Simulation summary

formula & symmetry & system & theory & result \\
\hline
Na2PdC2 & P-3m1 & at 2.5 GPa & DFT-PBEsol & effective mass of electrons 0.20 m_e \\
Ru4PdNi3Si4 & Pm & +1% uniaxial strain along [010], other dimensions held & DFT-PBEsol & density of electronic states g(E) within roughly 0.4 eV on either side of the Fermi level 0.726 states/eV per atom; E$_{strain}$ 1.378 meV/atom; uniaxial stress σ (positive in tension) 3.812 GPa \\